First-principles data

Formula & Space group & System & Method & Remark & Electron band mass [m₀] \\
\hline
SnSi$_2$O$_6$ & #5 & (001) biaxial strain, ε = +1.6% & GGA-PBEsol & - & 0.58 \\
Ag$_3$PO$_4$ & #15 & (010) biaxial strain, ε = -2% & GGA-PBE & - & 0.58 \\
cubic LaAlO3 & Pm-3m & +1.6% biaxial strain in the (001) plane & r2SCAN+rVV10 & - & 0.53 \\
Bi$_2$Te$_2$S & - & ultrathin sheet, +3.6% uniaxial strain along the shortest lattice vector, other dimensions fixed & PW91 & - & 0.09 \\
PbO & #36 & constrained to the SnO lattice & rev-vdW-DF2 & - & 0.28 \\
InGaSc2N4 & Pm & - & r2SCAN meta-GGA & - & 0.21 \\
CuAlCl4 & P2/m & -1.2% uniaxial strain along [100] & PBE+D3(BJ) & - & 0.47 \\
ordered In$_{0.5}$Ga$_{0.5}$S & #187 & - & LDA+SOC & - & 0.14 \\
Na$_2$Li$_2$TeSe & #160 & - & GGA-PBE & - & 0.26 \\
Sb$_3$V$_3$N$_8$ & #6 & - & LAK & doubtful & 1.75 \\
InGaB$_2$N$_4$ & #156 & - & r2SCAN+rVV10 & - & 0.34 \\
Zn$_2$Ge$_2$AsP$_3$ & #5 & - & r2SCAN meta-GGA & doubtful & 0.23 \\